amorphous InGaZnO₄ generated with a cooling rate of 270 K/ps, O atom (bonded to 1 Ga and 2 Zn at 1.80 to 1.97 Å), defect-free, quenched sample 8 by LAK on r2SCAN geometries (remark: such values missed their lab check; a learned potential made the glass) → electric quadrupole coupling constant C_Q of the O-17 nucleus 4.22 MHz